Calculated properties

At the HSEsol level, LiMgInTe₃ (space group P1) shows a calculated least direct gap of 2.39 eV, a calculated band gap with spin-orbit coupling of 2.05 eV, a density of 4.50 g/cm³ and an energy above competing phases of 20 meV/atom.